{"formula": "reaction Al(N(CH3)2)(C2H5)2* → Al(N(CH3)2)(C2H5)* + C2H5* on Al/Sc-terminated Al3Sc(111)", "xc": "r2SCAN+rVV10//rev-vdW-DF2", "remark": "this method puts whole depositions too far uphill", "reaction energy for separately adsorbed reactants and products [eV]": -0.22}